DFT results

Task: estimate the r2SCAN+rVV10 result for BaMnSO (space group P2<sub>1</sub>/m) (constrained to the BaCoSO lattice).
Answer: maximum local spin moment 3.873 μB

Task: estimate the HSE12s result for Co<sub>6</sub>In<sub>2</sub>CN (space group Fm-3m).
Answer: maximum local spin moment 1.595 μB

As measured, unstrained NiTiO3 (ilmenite, R-3) has an ordered moment of 2.25 μB (for Ni).
Q: What does r2SCAN+rVV10 give for ilmenite NiTiO<sub>3</sub> (space group R-3) (ε = +4.5% along [1-100], all other strain components zero) (remark: not the ground state)?
A: The maximum local spin moment is 1.667 μB, the energy relative to the unstrained structure is 21.16 meV atom⁻¹ and the σ (uniaxial, tension positive) is 14.65 GPa.

Task: estimate the HISS result for Cs<sub>2</sub>MoCl<sub>4</sub>Br<sub>2</sub> (space group I4/mmm).
Answer: maximum local spin moment 1.554 μB

Q: What does HSE06 give for Ce<sub>2</sub>O<sub>2</sub>Te (space group P-3m1)?
A: The maximum local spin moment is 0.943 μB.

Task: estimate the B3LYP result for KCoO<sub>2</sub> (space group P4/nmm) (+2% (001) biaxial strain, out-of-plane dimension fixed) (remark: not the ground state).
Answer: maximum local spin moment 2.867 μB, energy relative to the unstrained structure 7.337 meV atom⁻¹ and mean biaxial stress (tension positive) 3.765 GPa

Task: estimate the MS1 result for CoPt3O6 (space group Cmmm) (at 4 GPa) (remark: not the ground state).
Answer: maximum local spin moment 2.706 μB

Q: What does optB88-vdW+U give for PbMn2I6 (space group C2/m)?
A: The maximum local spin moment is 4.580 μB.

Q: What does HSE06 give for NaScMnCl6 (space group P312)?
A: The maximum local spin moment is 4.623 μB.

Q: What does r²SCAN give for Cs<sub>2</sub>MoOBr<sub>5</sub> (space group I4mm) (+1.5% biaxial strain parallel to (001))?
A: The maximum local spin moment is 0.477 μB, the energy relative to the unstrained structure is 0.698 meV atom⁻¹ and the mean biaxial stress (tension positive) is 0.207 GPa.

Q: What does PBEsol+U give for NiNb<sub>2</sub>O<sub>6</sub> (space group C2/m)?
A: The maximum local spin moment is 1.815 μB.

Q: What does mBEEF give for MnPt<sub>3</sub>O<sub>6</sub> (space group Cmmm) (remark: not the ground state)?
A: The maximum local spin moment is 4.548 μB.

Q: What does HSE06 give for Ba<sub>3</sub>Fe<sub>2</sub>S<sub>6</sub> (space group I4/mmm) (remark: not the ground state)?
A: The maximum local spin moment is 3.944 μB, the density of electronic states g(E) within roughly 0.4 eV on either side of the Fermi level is 0.089 states/eV per atom and the spin polarisation in the vicinity of the Fermi level is -51.92 %.

Task: estimate the PBEsol+SOC result for AgMnAlTe<sub>3</sub> (space group Cm) (remark: not the ground state).
Answer: maximum local spin moment 4.220 μB and magnitude of the largest atomic orbital magnetic moment 0.027 μB

Task: estimate the r2SCAN+rVV10 result for CaMgVI<sub>6</sub> (space group P312) (+2% (0001) biaxial strain, out-of-plane dimension fixed).
Answer: maximum local spin moment 2.663 μB

Task: estimate the rVV10 result for SnVS<sub>3</sub>Se (space group P3m1).
Answer: maximum local spin moment 1.210 μB